PET-OMat-S (machine-learned potential) gives the (101) surface of KFe2As2 in I4/mmm (7.2 Å film) a surface energy γ of 0.80 J m-2.